Calculated properties

1. C3 Hf8 N2 in C2/m, monoclinic: r²SCAN plasma energy 2.96 eV, root-mean-square Fermi velocity 3.64 ×10⁵ m/s, ρλ 21.6 ×10⁻¹⁶ Ω m², lowest plasma frequency ω_p 2.55 eV, maximum plasma frequency 3.39 eV, best-axis ρλ 17.2 ×10⁻¹⁶ Ω m²
2. Ca2Ag2Ga in C2/m: r²SCAN plasma energy 3.42 eV, root-mean-square Fermi velocity 4.27 ×10⁵ m/s, ρλ 19.6 ×10⁻¹⁶ Ω m², lowest plasma frequency ω_p 2.54 eV, maximum plasma frequency 3.90 eV, best-axis ρλ 16.0 ×10⁻¹⁶ Ω m²
3. Ni1 Rh4 Zn1 in C2/m, monoclinic: r²SCAN plasma energy 4.33 eV, root-mean-square Fermi velocity 2.71 ×10⁵ m/s, ρλ 8.40 ×10⁻¹⁶ Ω m², lowest plasma frequency ω_p 3.50 eV, maximum plasma frequency 5.25 eV, best-axis ρλ 6.18 ×10⁻¹⁶ Ω m²
4. As1 C2 Se3 Y6 in C2/m, monoclinic: r²SCAN plasma energy 2.98 eV, root-mean-square Fermi velocity 6.45 ×10⁵ m/s, ρλ 36.6 ×10⁻¹⁶ Ω m², lowest plasma frequency ω_p 2.48 eV, maximum plasma frequency 3.37 eV, best-axis ρλ 29.3 ×10⁻¹⁶ Ω m²
5. GdPdCd in P-62m: r²SCAN plasma energy 3.42 eV, root-mean-square Fermi velocity 4.08 ×10⁵ m/s, ρλ 18.8 ×10⁻¹⁶ Ω m², lowest plasma frequency ω_p 3.00 eV, maximum plasma frequency 4.13 eV, best-axis ρλ 13.1 ×10⁻¹⁶ Ω m²
6. Ni1 O6 Pt1 Sb1 in P42nm, tetragonal: r2SCAN+U plasma energy 0.59 eV, root-mean-square Fermi velocity 0.92 ×10⁵ m/s, ρλ 141 ×10⁻¹⁶ Ω m², lowest plasma frequency ω_p 0.51 eV, maximum plasma frequency 0.62 eV, best-axis ρλ 129 ×10⁻¹⁶ Ω m²
7. In1 Se1 Te2 Y4 in P2/m, monoclinic: r2SCAN+rVV10 plasma energy 3.34 eV, root-mean-square Fermi velocity 5.42 ×10⁵ m/s, ρλ 25.5 ×10⁻¹⁶ Ω m², lowest plasma frequency ω_p 2.98 eV, maximum plasma frequency 3.60 eV, best-axis ρλ 22.6 ×10⁻¹⁶ Ω m²
8. B4 Nb1 Ta2 Ti1 in Pmm2, orthorhombic: r²SCAN plasma energy 3.96 eV, root-mean-square Fermi velocity 5.36 ×10⁵ m/s, ρλ 17.7 ×10⁻¹⁶ Ω m², lowest plasma frequency ω_p 3.34 eV, maximum plasma frequency 4.78 eV, best-axis ρλ 12.8 ×10⁻¹⁶ Ω m²
9. C1 Fe1 Sr1 in P4/nmm, tetragonal: r2SCAN+rVV10 plasma energy 1.00 eV, root-mean-square Fermi velocity 1.74 ×10⁵ m/s, ρλ 93.8 ×10⁻¹⁶ Ω m², lowest plasma frequency ω_p 0.57 eV, maximum plasma frequency 1.16 eV, best-axis ρλ 71.6 ×10⁻¹⁶ Ω m²
10. Cs4 O12 Rb1 U3 in Im-3m, cubic: r²SCAN plasma energy 0.49 eV, root-mean-square Fermi velocity 0.47 ×10⁵ m/s, ρλ 121 ×10⁻¹⁶ Ω m², degree of transport spin polarisation -100 %
11. Co1 Ir3 in Pmmm, orthorhombic: r²SCAN plasma energy 4.35 eV, root-mean-square Fermi velocity 3.44 ×10⁵ m/s, ρλ 9.94 ×10⁻¹⁶ Ω m², lowest plasma frequency ω_p 4.08 eV, maximum plasma frequency 4.54 eV, best-axis ρλ 9.61 ×10⁻¹⁶ Ω m²
12. La1 S5 Y4 in Immm, orthorhombic: r²SCAN plasma energy 5.80 eV, root-mean-square Fermi velocity 7.81 ×10⁵ m/s, ρλ 12.4 ×10⁻¹⁶ Ω m², lowest plasma frequency ω_p 5.37 eV, maximum plasma frequency 6.19 eV, best-axis ρλ 10.9 ×10⁻¹⁶ Ω m²
13. Sr2HfTaO6 in Fm-3m: r²SCAN plasma energy 3.71 eV, root-mean-square Fermi velocity 5.89 ×10⁵ m/s, ρλ 21.1 ×10⁻¹⁶ Ω m²
14. tetragonal Heusler Rh2FeSn: r²SCAN plasma energy 5.14 eV, root-mean-square Fermi velocity 7.64 ×10⁵ m/s, ρλ 15.9 ×10⁻¹⁶ Ω m², lowest plasma frequency ω_p 4.25 eV, maximum plasma frequency 6.58 eV, best-axis ρλ 9.79 ×10⁻¹⁶ Ω m²
15. Ga4 Pt1 Ru1 Sc2 in Amm2, orthorhombic: r²SCAN plasma energy 4.04 eV, root-mean-square Fermi velocity 4.12 ×10⁵ m/s, ρλ 13.2 ×10⁻¹⁶ Ω m², lowest plasma frequency ω_p 3.29 eV, maximum plasma frequency 4.81 eV, best-axis ρλ 9.62 ×10⁻¹⁶ Ω m²
16. La6 P1 Sb2 Se3 in C2/m, monoclinic: r2SCAN+rVV10 plasma energy 3.05 eV, root-mean-square Fermi velocity 5.21 ×10⁵ m/s, ρλ 29.1 ×10⁻¹⁶ Ω m², lowest plasma frequency ω_p 2.69 eV, maximum plasma frequency 3.38 eV, best-axis ρλ 24.5 ×10⁻¹⁶ Ω m²